Bi2 O12 Pd1 Se4(10-1) surface [No. 14], terminated by a half-occupied layer of Se2O4, with O, Bi, O, SeO, PdO2, SeO, O, Bi, O, Se2O4 and O beneath / r2SCAN meta-GGA / Se surface-atom displacement along the outward normal, referenced to the slab center: 0.02 Å
α-YPS(010) surface, terminated by O (out of 3 O), with O, 2 O (out of 3 O) and Si beneath / r2SCAN meta-GGA / O surface-atom displacement along the outward normal, referenced to the slab center: -0.73 Å
KH2PO4 [Fdd2], (100) surface, ending in O over HO / r2SCAN meta-GGA / O surface-atom displacement along the outward normal, referenced to the slab center: -0.06 Å
ordered CaZr0.5Ti0.5N2(31-1) surface [No. 10], Ca2ZrTiN4-terminated, with Ca2ZrTiN4 beneath / r2SCAN meta-GGA / N surface-atom displacement along the outward normal, referenced to the slab center: -0.04 Å / Zr surface-atom displacement along the outward normal, referenced to the slab center: -0.16 Å / Ca surface-atom displacement along the outward normal, referenced to the slab center: 0.22 Å / Ti surface-atom displacement along the outward normal, referenced to the slab center: -0.34 Å
lanthanum osmium silicide (LaOs2Si2) [No. 139], (101) facet, terminated by a half-occupied layer of La, with Os beneath / r2SCAN meta-GGA / La surface-atom displacement along the outward normal, referenced to the slab center: -0.24 Å
Ca1 F1 S2 Sc1(111) surface [No. 129], Ca-terminated, with S beneath / r2SCAN meta-GGA / Ca surface-atom displacement along the outward normal, referenced to the slab center: -0.25 Å
cadmium thallium antimonide (Cd3Tl2Sb3) [No. 12], (20-1) facet, Tl-terminated, with Cd beneath / r²SCAN+rVV10 / Tl surface-atom displacement along the outward normal, referenced to the slab center: -0.43 Å
B2 O6 Sr1 V1(100) surface [No. 2], terminated by a half-occupied layer of O, with B, O, a half-occupied layer of O and SrV beneath / r²SCAN+U / O surface-atom displacement along the outward normal, referenced to the slab center: -1.88 Å
β-barium fluorozirconate(110) surface, terminated by 2 F, with F beneath / r2SCAN meta-GGA / F surface-atom displacement along the outward normal, referenced to the slab center: 0.00 Å
orthorhombic ZnSb [Pbca], (001) surface, ending in Zn over Sb / r2SCAN meta-GGA / Zn surface-atom displacement along the outward normal, referenced to the slab center: -0.88 Å
Nd2CuO4-type La2PdO4(001) surface, terminated by a half-occupied layer of PdO2, with La beneath / r2SCAN meta-GGA / Pd surface-atom displacement along the outward normal, referenced to the slab center: 0.14 Å
Al2 S2 Se1(100) surface [No. 109], Al-terminated, with a half-occupied layer of S and Al2Se2S2 beneath / r²SCAN+rVV10 / Al surface-atom displacement along the outward normal, referenced to the slab center: -1.56 Å
Hf5N2 [C2/c], (331) surface, ending in half a plane of Hf5N2 over Hf5N2 / r2SCAN meta-GGA / N surface-atom displacement along the outward normal, referenced to the slab center: -0.15 Å
intermetallic Ca3MgPd3(001) surface [No. 63], terminated by a half-occupied layer of Mg, with Pd beneath / r2SCAN meta-GGA / Mg surface-atom displacement along the outward normal, referenced to the slab center: -0.04 Å
magnesium difluoride (MgF2) [No. 205], (110) facet, F-terminated, with Mg2F2 beneath / r2SCAN meta-GGA / F surface-atom displacement along the outward normal, referenced to the slab center: 0.05 Å
scandium selenide (Sc5Se7) [No. 12], (101) facet, Se-terminated, with Se, Se and Sc beneath / r2SCAN meta-GGA / Se surface-atom displacement along the outward normal, referenced to the slab center: -0.19 Å